the reaction AlH2(acac)* → AlH2* + acac* on Ir(111), acac: acetylacetonate; rev-vdW-DF2 (remark: this method missed its lab check; a bond is so stretched that an adsorbate may be little more than its pieces; the barrier may be far too high, as the path may not begin at the reactant's lowest pose); intrinsic activation energy of the surface step, from the adsorbed reactant: 2.35 eV
N2H4* → NH2NH* + H* step on the (111) facet of Rh precovered with 1.3 hfac per nm², 1.57 nm² cell, hfac: hexafluoroacetylacetonate; RPBE//rev-vdW-DF2; intrinsic activation energy of the surface step, from the adsorbed reactant: 1.15 eV; Ea of the reverse step, with the products adsorbed apart as the reference: 1.28 eV
acac ligand loss from Al(C2H5)(acac)* to give Al(C2H5)* and acac* on RuAl(110) with Al/Ru termination, acac: acetylacetonate; RPBE//rev-vdW-DF2 (remark: DFT didn't follow the whole path); intrinsic activation energy of the surface step, from the adsorbed reactant: 0.79 eV
dmap release from adsorbed SiI2OCH(CH2N(CH3)2)(CH3) to give adsorbed dmap and adsorbed SiI2 on Ni/Si-terminated NiSi(010) (axes b < a < c), dmap: 1-dimethylamino-2-propoxide; r2SCAN+rVV10//rev-vdW-DF2 (remark: the same calculation in rev-vdW-DF2 missed its lab check; the surface itself rearranges); intrinsic activation energy of the surface step, from the adsorbed reactant: 0.56 eV